First-principles data

Calculations on OH⁻-mediated Ge–Si bond breaking with N(CH3)4⁺ participation in the SiGe model compound Ge(OH)3-SiH3 in water (microsolvated by 3 additional H2O, c(preassociated etchant) = 1 mol/L, associative path) with ωB97M-V/SMD//B3LYP-D4 (remark: this method missed its lab check) yield a G(product complex) − G(separated reactants) at 25 °C of -33.4 kJ mol⁻¹.